{"formula": "zinc manganese oxide (ZnMnO₃)", "sg": "I4/mcm, tetragonal", "xc": "GGA-PBEsol", "lowest optical phonon at the zone centre (negative if imaginary) [cm⁻¹]": -254.0}
{"formula": "NaPtInPb", "sg": "F-43m", "xc": "PET-OMat-S (machine-learned potential)", "lowest optical phonon at the zone centre (negative if imaginary) [cm⁻¹]": 69.70}